DFT results

crystal & theory & remark & result \\
\hline
SrS (100)/SnO$_{2}$ (100) stack & r²SCAN+rVV10 with HSE06 band edges & - & ΔE$_{v}$ (SrS relative to SnO$_{2}$) 2.46 eV; ΔE$_{c}$ (SrS relative to SnO$_{2}$) 3.03 eV \\
PbI$_{2}$ monolayer supported on Cu (111) & r²SCAN+rVV10 with HSE06 band edges & this method failed a lab check: a barrier's change between two contacts, against spectra & p-type SBH 2.70 eV \\
In (110) on an InI (010) substrate & r²SCAN+rVV10 & this method failed a lab check: work of separation & work of separation 0.437 J/m^2 \\
IrPd gate electrode on ZrO$_{2}$ & DFT (r2SCAN) & a learned potential made the glass & Φ$_{m}$ of the separated electrode 4.68 eV; work of adhesion W$_{ad}$ for rigid separation 1.20 J/m^2 \\